DFT results

Q: What does one-shot HSE06 on r²SCAN+rVV10 orbitals and geometries give for a freestanding (100)-oriented Hf0.5Zr0.5O2 thin film 6 cation layers thick, cut from the ferroelectric orthorhombic Pca2_1 phase (polar axis c, Hf and Zr in alternate planes, with 2 × (O replaced by 2 F) on each face per 26 Å² cell) (remark: not checked against measurements)?
A: The γ_surf (mean of both faces, relative to the crystal and free HF and H2O at 0 K) is -1.09 J/m², the formation energy relative to bulk monoclinic P21/c and gas-phase HF and H2O at 0 K is -222.5 meV per cation, the relative energy of the parent bulk polymorph, referenced to bulk monoclinic P21/c is 66.1 meV per cation, the oxygen-to-fluorine substitution energy of the bare film per O replaced by 2 F (reactant HF, byproduct H2O, negative if favorable) is -2.021 eV and the ionization energy shift with respect to the bare film (referenced to the bulk band edge, average of both faces) is 1.52 eV.

Q: What does r²SCAN+rVV10 give for the etch step (*N)2SiF2 + HF(g) + H2O(g) → (*N)SiF3 + *NH + H2O(g) (HF breaking the Si-N back bond, with H2O as the proton's relay; once the site has reacted with 1 HF) on Si3N4 (amorphous, surface NH2: 4.3 nm⁻², surface NH: 4.3 nm⁻²) (at the Si that starts bonded to F at 1.59, F at 1.61, N at 1.73 and N at 1.75 Å, whose 1.73 Å bond breaks, 1.16 nm² cell) (remark: one patch of a glass that a learned potential made; one site of one small amorphous model; the surface is metastable, as it has a lower form)?
A: The Si-F distance at the transition state (a bond that the reaction forms) is 2.48 Å, the O-H distance at the transition state (a bond that the reaction forms) is 1.04 Å, the N-H distance at the transition state (a bond that the reaction forms) is 1.08 Å, the fluorine–hydrogen separation in the transition state for the bond that breaks is 1.39 Å, the oxygen–hydrogen separation in the transition state for the bond that breaks is 1.73 Å and the silicon–nitrogen separation in the transition state for the bond that breaks is 1.84 Å.